bare Ru(0001) surface, Pt atom (in C2H6Pt; bonded to 2 C, and to 3 Ru of the surface) of reacted Pt(MeCp)Me3 (split into C2H6Pt (on Ru), C6H7 (on Ru) and CH3 (on Ru)), coverage 0.99 × 10¹⁴ cm⁻² | r2SCAN ΔSCF on r2SCAN+rVV10 geometries (remark: not checked against measurements; other products may be lower; less sure for a transition metal in a compound) | core-level Pt 4f7/2 binding-energy shift (relative to Pt bonded to 8 C in gaseous Pt(MeCp)Me3, after adding the adsorbate-free surface's work function): -2.11 eV | initial-state part of the Pt 4f7/2 shift (relative to Pt bonded to 8 C in gaseous Pt(MeCp)Me3, after adding the adsorbate-free surface's work function): 0.71 eV | final-state (screening) part of the Pt 4f7/2 shift (relative to Pt bonded to 8 C in gaseous Pt(MeCp)Me3, after adding the adsorbate-free surface's work function): -2.82 eV
SiH3(NEt2) adsorbed on amorphous SiO2 with 4.1 OH per nm², molecularly adsorbed at 0.69 per nm² | r2SCAN+rVV10 (remark: this method missed its lab check; one small patch, and a learned potential made the glass; the surface is metastable, as it has a lower form) | adsorbate binding energy E_b (more negative = stronger binding): -0.94 eV
h-BN-like GaN with 16.7% Sc substitution on the cation sublattice, layers constrained to be planar, in-plane cell vectors of the wurtzite phase's (0001) plane scaled by +3% biaxial strain, one special quasi-random Ga40Sc8N48 cell | DFT-LDA (remark: not checked against measurements) | a-axis length: 3.304 Å | lattice constant c: 4.654 Å
bare, unpassivated (0001) surface of the α polymorph of Al2O3, Si atom (in Cl3Si; bonded to 3 Cl, and to O of the surface) of reacted SiCl4 (split into Cl3Si (on Al and O) and Cl (on Al)), coverage 0.73 × 10¹⁴ cm⁻² | r2SCAN ΔSCF on r2SCAN+rVV10 geometries (remark: not checked against measurements; other products may be lower) | XPS chemical shift of Si 2p3/2 vs. Si bonded to 4 Cl in SiCl4(g): -1.29 eV | ΔBE_initial(Si 2p3/2) vs. Si bonded to 4 Cl in SiCl4(g): -0.43 eV | core-hole screening part of the Si 2p3/2 CLS relative to Si coordinated to 4 Cl in an isolated SiCl4 molecule: -0.86 eV